First-principles data

CaMn4O8 (space group R-3m) (-1% biaxial strain in the (0001) plane) was studied in PW91, where its N(E) within ~0.4 eV of E<sub>F</sub> equals 0.380 states/eV per atom, its DOS spin polarization near E<sub>F</sub> equals -99.74 % and its largest atomic spin magnetic moment equals 2.357 μ_B.